Computed values

With HSE06 hybrid DFT, we obtain for the (010) surface of AuGaSe2 (Pna21) (12.8 Å film) an electron affinity χ of 3.6 eV.